DFT results

Si: the Si(001) surface with 4 Cl added and 2 Si removed, structure 636f73 by our DFT code (PBEsol) → E − E_start 0.26 eV
Ca₂BF₇ (C2/m, no. 12) by r2SCAN+rVV10 → V/N 13.7 Å³/atom
SnSe doped to 10^19.6 cm⁻³ with sodium and grown at 700 °C with the anion chemical potential a fraction 1 of the way from the anion-poor to the anion-rich limit by our DFT code (r2SCAN) (remark: in holes, at the solubility limit) → log10 of the doping limit in cm⁻³ 20.68
Pt3Au/Rh/Pd(111) by RPBE with the computational hydrogen electrode → ORR overpotential η_ORR 0.515 V, overpotential for the hydrogen evolution reaction 0.08 V
Rb2SiCl6 (Fm-3m) by r2SCAN+rVV10 → highest hole effective mass in any crystal direction 2.12 m₀, splitting between the top two valence bands at the VBM 0.00 eV, smallest splitting between the lowest and next conduction bands near the conduction band minimum 3.14 eV, smallest energy separation to the next band among states near the valence band maximum 0.00 eV
Σ5(310) Ni boundary containing B and Ta solutes by VASP (PBEsol) → work of separation 5.15 J/m^2, solute segregation energy ΔE_seg -1.24 eV per solute, embrittlement potency -0.561 eV per solute
PbNi₂Y₅ (Cmcm, no. 63) by r2SCAN meta-GGA (remark: the magnetic order is undecided) → highest magnetic moment on any atom 0.06 μ_B, volume magnetization μ0M 0.03 T, magnitude of the spin polarisation P at the Fermi energy 21 %, energetic preference for ferromagnetism over the lowest-lying alternative ordering 1 meV per magnetic atom
Li2HfI6 (R-3) by r2SCAN+rVV10 → density ρ 5.17 g cm⁻³, energy relative to competing phases -25 meV per atom, energy of cohesion 3.26 eV atom⁻¹
Ni₄Ac₃Si₄ (I4/mmm, no. 139), (001) surface, without spin polarization by r2SCAN+rVV10 → work function φ 2.84 eV
hcp Cd (P63/mmc), (10-13) surface by r2SCAN+rVV10 → work function φ 4.10 eV; vs experimental value: Cd (hexagonal close-packed, P63/mmc): work function 4.07 eV (photoelectric)
titanium diphosphide (TiP₂) (Pnma, no. 62), (101) surface by r2SCAN meta-GGA → work function φ 4.43 eV
AlIrLa (Pnma, no. 62), (101) surface by DFT (PBE) → surface formation energy 0.91 J/m^2